Within PBEsol, a (11-20) slab of Mo1 P1 (with a thickness of about 10 Å) is found to have a work function φ of 4.6 eV.